| compound | functional | remark | result |
|---|---|---|---|
| CdSe$_{0.6875}$Te$_{0.3125}$/Hg$_{0.1875}$Cd$_{0.8125}$Se interface, coherently strained to (001)-oriented GaSb | HSE06 with spin–orbit coupling | - | conduction band discontinuity ΔE$_{c}$ (positive if higher in Hg$_{0.1875}$Cd$_{0.8125}$Se) -0.373 eV; valence band discontinuity ΔE$_{v}$ (positive if higher in CdSe$_{0.6875}$Te$_{0.3125}$) 0.320 eV; calculated bandgap of CdSe$_{0.6875}$Te$_{0.3125}$ 1.088 eV; calculated bandgap of Hg$_{0.1875}$Cd$_{0.8125}$Se 1.035 eV |
| NdCuS$_{2}$(001)/magnesium chloride (0001) heterointerface | r2SCAN+rVV10 with HSE06 band edges | 4f levels left out | valence band discontinuity ΔE$_{v}$ (positive if higher in NdCuS$_{2}$) 3.35 eV; conduction band discontinuity ΔE$_{c}$ (positive if higher in NdCuS$_{2}$) -1.58 eV |